Simulation summary

Formula & Case & Theory & Remark & Segregation energy relative to a substitutional site in bulk Cu (negative = favorable segregation) [eV] \\
\hline
silicon at the [1-10] tilt Σ11 (332) symmetric coincidence-site-lattice grain boundary in FCC Cu & solute on the Cu site 0.6 Å away from the interface plane, boundary area of 1.20 nm² per solute atom & r2SCAN & this method missed its lab check & -0.21 \\